Computed values

Compound & Space group & measured & Functional & Remark & Formation energy per atom [eV per atom] \\
\hline
Cs$_2$Zn$_2$AsSb & P-6m2 & - & WC & - & -0.40 \\
ordered VGe$_{0.25}$Sn$_{0.75}$ & P-43m & - & mBEEF & not the ground state & 1.05 \\
BiAsTe$_2$S & P2/m & - & DFT-LDA & doubtful: it includes the strain energy of another functional's geometry & -0.16 \\
Mg$_4$As$_2$O & I4/mmm & - & MACE-MPA-0 (machine-learned potential) & - & -1.18 \\
KRbNa$_2$S$_2$ & P4mm & - & WC & - & -1.22 \\
HgZn$_3$STe$_3$ & R3m & - & HSE06 hybrid DFT & - & -0.54 \\
Pb$_2$Sn$_2$Se$_3$Te & Cm & - & HSE06 hybrid DFT & - & -0.46 \\
InAl$_5$P$_4$As$_2$ & P3m1 & - & DFT-LDA & - & -0.50 \\
Nb$_3$CN$_2$ & P-62m & - & HSE06 hybrid DFT & doubtful: it includes the strain energy of another functional's geometry & -0.96 \\
HfNbSnC & P-3m1 & - & HSE06 hybrid DFT & - & -0.71 \\
CGe2 & I41/amd & - & DFT (PBEsol) & - & 0.59 \\
Ag$_4$CaP$_2$ & R-3m & - & TM & - & -0.26 \\
Mg4STe3 & Amm2 & - & SevenNet-l3i5 (machine-learned potential) & - & -0.98 \\
ordered Mg$_{0.2}$Cd$_{0.8}$Te & I-4m2 & - & PET-OMat-S (machine-learned potential) & - & -0.55 \\
LiNbO3 & P4mm & LiNbO3 (R3c): formation enthalpy = -1338 kJ/mol & SevenNet-l3i5 (machine-learned potential) & - & -2.42 \\
TiRu$_5$ & Cmmm & - & RPA@r²SCAN & - & -0.09 \\
Sc4S3O3 & C2 & - & BLYP & doubtful: it includes the strain energy of another functional's geometry & -2.80 \\
Sn8Si7C & R3m & - & optPBE-vdW & doubtful: it includes the strain energy of another functional's geometry & 0.33 \\
Li$_2$TeI$_4$Br$_2$ & C2 & - & rVV10 & - & -1.04 \\
ScHf$_2$N$_2$ & Immm & - & optB86b-vdW & doubtful: it includes the strain energy of another functional's geometry & -1.64 \\
Nb$_2$O$_5$ (niobia) & Ama2 & Nb2O5 (α, P2/m): formation enthalpy = -1902 kJ/mol (298 K) & r2SCAN meta-GGA & - & -2.74 \\
Sn3Sb2Se6 & P-31m & - & r2SCAN meta-GGA & - & -0.27 \\
HfNb$_2$C$_2$ & Immm & - & r²SCAN+SOC & - & -0.79 \\
In$_2$GeS & I-42d & - & DFT (PBEsol) & - & -0.21 \\